Crystal & Case & Functional & Remark & Initial-state Al 2p core-level shift ΔE$_{B}$ with respect to the perfect crystal for the atom at 2.3 Å from the defect centre [eV] & Initial-state Al 2p core-level shift ΔE$_{B}$ with respect to the perfect crystal for the atom at 2.4 Å from the defect centre [eV] & Initial-state Al 2p core-level shift ΔE$_{B}$ with respect to the perfect crystal for the atom at 2.6 Å from the defect centre [eV] & Initial-state Al 2p core-level shift ΔE$_{B}$ with respect to the perfect crystal for the atom at 2.9 Å from the defect centre [eV] & Initial-state Al 2p core-level shift ΔE$_{B}$ with respect to the perfect crystal for the atom at 3.0 Å from the defect centre [eV] \\
\hline
sapphire (aluminum oxide) & C atom occupying an Al lattice site adjacent to an O self-interstitial, q = -3 & DFT (r2SCAN) & such values missed their lab check, which had only other elements & -1.92 & -0.65 & -0.93 & -1.84 & -0.86 \\